Calculations on Ge substituting for Sb in U3Sb4 [I-43d] (12.5% Ge) with MS0 (remark: doubtful: the moment doesn't fit the electron count, so bands are partly filled on this k-mesh) yield a calculated energy separation between the highest filled and lowest empty states of 0.000 eV.
Calculations on a substitutional Ti impurity at the Y site (TiY) in SrYF₅ [#15] (1-in-4 replacement) with HSE12s yield a calculated energy separation between the highest filled and lowest empty states of 4.914 eV, a M_tot per cell of 1 Bohr magnetons and a largest single-site spin moment (m_max) of 0.833 Bohr magnetons.
With LDA, we obtain for Hg₄SiSe₆ [#9] a calculated energy separation between the highest filled and lowest empty states of 0.122 eV.
With HSE, we obtain for a neutral vacant Sb site (VSb) (next to 3 Al and 1 Ga) in Ga₂AlSb₃ [#186] (simulation box of 36 atoms) a calculated energy separation between the highest filled and lowest empty states of 0.000 eV and a largest single-site spin moment (m_max) of 0.211 Bohr magnetons.
With GGA-PBEsol, we obtain for Al substituting for Ga (site 2 of 4) in Ga8PAs7 [R3] (1 in 16) a calculated energy separation between the highest filled and lowest empty states of 0.000 eV.
Calculations on a neutral vacant Ge site (VGe) (site 1 of 3) in SrGe₂ (strontium digermanide) [#62] (simulation box of 24 atoms) with GGA-PBEsol yield a calculated energy separation between the highest filled and lowest empty states of 0.000 eV.
Calculations on a neutral vacant As site (VAs) in ordered In₀.₇₅Al₀.₂₅As₀.₅Sb₀.₅ [#42] (simulation box of 32 atoms) with LDA yield a calculated energy separation between the highest filled and lowest empty states of 0.000 eV.
Calculations on Mg substituting for Zr in ZrS3 [P21/m] (1 in 8) with r2SCAN0 yield a calculated energy separation between the highest filled and lowest empty states of 2.015 eV, a M_tot per cell of 2 Bohr magnetons and a largest single-site spin moment (m_max) of 0.358 Bohr magnetons.
With r2SCAN+SOC, we obtain for a substitutional Hg impurity at the Cd site (HgCd) in NaCdAs [#216] (25% Hg-doped) a calculated energy separation between the highest filled and lowest empty states of 0.000 eV.
With MS1, we obtain for a substitutional Ga impurity at the In site (GaIn) in YCu₄In [#216] (1-in-4 replacement) a calculated energy separation between the highest filled and lowest empty states of 0.000 eV.
Calculations on a neutral vacant In site (VIn) (site 2 of 6) in In₆N₅As [#156] (simulation box of 36 atoms) with r²SCAN yield a calculated energy separation between the highest filled and lowest empty states of 0.000 eV.
Calculations on a neutral Zn interstitial (Znᵢ) in ordered Mg₀.₂₅Cd₀.₂₅Zn₀.₅Se [#156] (simulation box of 32 atoms) with optB88-vdW yield a calculated energy separation between the highest filled and lowest empty states of 0.129 eV.
With HISS, we obtain for a substitutional Pt impurity at the Zn site (PtZn) in wurtzite zinc(II) sulfide [#186] (1-in-18 replacement) a calculated energy separation between the highest filled and lowest empty states of 1.883 eV, a M_tot per cell of 2 Bohr magnetons and a largest single-site spin moment (m_max) of 1.075 Bohr magnetons.
Calculations on a substitutional N impurity at the O site (NO) (site 8 of 8) in ordered AlTa₀.₅Nb₀.₅O₄ [#8] (4.17% N-doped) with r²SCAN yield a calculated energy separation between the highest filled and lowest empty states of 1.560 eV.
Calculations on pyrite-type palladium dinitride with HSE (remark: doubtful: the k-points may have missed a band edge, or a crossing of bands) yield a calculated energy separation between the highest filled and lowest empty states of 0.171 eV.
With HSE, we obtain for a substitutional P impurity at the S site (PS) in ordered Rb₁.₅K₀.₅S [#115] (1-in-8 replacement) a calculated energy separation between the highest filled and lowest empty states of 1.354 eV, a M_tot per cell of 1 Bohr magnetons and a largest single-site spin moment (m_max) of 0.743 Bohr magnetons.
Calculations on a neutral Te antisite on the Se site (TeSe) in Bi₃Te₂Se [#164] (simulation box of 36 atoms) with optB88-vdW yield a calculated energy separation between the highest filled and lowest empty states of 0.000 eV.
Calculations on Sn substituting for As (site 5 of 7) in In7GaPAs7 [P1] (1 in 14) with GGA-PBEsol yield a calculated energy separation between the highest filled and lowest empty states of 0.000 eV.
With HSE, we obtain for a substitutional As impurity at the O site (AsO) (site 3 of 4) in Bi₂GeO₅ [#8] (1-in-20 replacement) a calculated energy separation between the highest filled and lowest empty states of 1.018 eV, a M_tot per cell of 1 Bohr magnetons and a largest single-site spin moment (m_max) of 0.387 Bohr magnetons.
With HSE, we obtain for Ni substituting for As in Cu3AsS4 [Pmn21] (1 in 4) a calculated energy separation between the highest filled and lowest empty states of 0.000 eV.
Calculations on Mo₃SnS₅Se₃ [#156] with r2SCAN+rVV10 yield a calculated energy separation between the highest filled and lowest empty states of 0.120 eV.
With HSE, we obtain for a neutral vacant Sb site (VSb) (site 7 of 7) in In₃Ga₄Sb₇ [#1] (simulation box of 28 atoms) a calculated energy separation between the highest filled and lowest empty states of 0.000 eV.
With DSH, we obtain for a substitutional Sn impurity at the P site (SnP) in CuPN₂ [#122] (1-in-10 replacement) a calculated energy separation between the highest filled and lowest empty states of 2.876 eV, a M_tot per cell of 1 Bohr magnetons and a largest single-site spin moment (m_max) of 0.860 Bohr magnetons.
With GGA-PBEsol, we obtain for a substitutional Al impurity at the In site (AlIn) (site 3 of 3) in In₆GaN₇ [#119] (8.33% Al-doped) a calculated energy separation between the highest filled and lowest empty states of 0.000 eV.
Calculations on Cd substituting for Ag in AuAgF5 [C2/c] (1 in 4) with M06-SX yield a calculated energy separation between the highest filled and lowest empty states of 3.057 eV, a M_tot per cell of 1 Bohr magnetons and a largest single-site spin moment (m_max) of 0.682 Bohr magnetons.
Calculations on a neutral Br vacancy in CsInBr2 [C2/c] (32-atom cell) with DD-r2SCANH yield a calculated energy separation between the highest filled and lowest empty states of 2.316 eV, a M_tot per cell of 1 Bohr magnetons and a largest single-site spin moment (m_max) of 0.131 Bohr magnetons.
With CAM-B3LYP, we obtain for a substitutional Fe impurity at the Cu site (FeCu) in wurtz-stannite Cu₂HgSiSe₄ (1-in-8 replacement) a calculated energy separation between the highest filled and lowest empty states of 2.998 eV, a M_tot per cell of 3 Bohr magnetons and a largest single-site spin moment (m_max) of 2.778 Bohr magnetons.
With GGA-PBEsol, we obtain for a neutral vacant O site (VO) (next to 2 Ru) in 6H-Ba₃CaRu₂O₉ (simulation box of 30 atoms) (remark: not the ground state; doubtful) a calculated energy separation between the highest filled and lowest empty states of 0.000 eV.
Calculations on Mg substituting for Fe in Cs4Fe2O5 [C2/c] (1 in 8) with HISS (remark: not the ground state) yield a calculated energy separation between the highest filled and lowest empty states of 2.164 eV, a M_tot per cell of 34 Bohr magnetons and a largest single-site spin moment (m_max) of 3.933 Bohr magnetons.
With OFR2, we obtain for a substitutional Te impurity at the Br site (TeBr) (site 1 of 2) in Tl₂ReBr₆ [#12] (1-in-24 replacement) (remark: not the ground state) a calculated energy separation between the highest filled and lowest empty states of 0.198 eV.
Calculations on a neutral Br vacancy in CsI2Br [Pnma] (32-atom cell) with GGA-PBEsol yield a calculated energy separation between the highest filled and lowest empty states of 0.507 eV.
Calculations on a neutral Sn antisite on the Pb site (SnPb) (site 2 of 2) in Pb₄SnSe₅ [#12] (simulation box of 30 atoms) with AM05 yield a calculated energy separation between the highest filled and lowest empty states of 0.096 eV.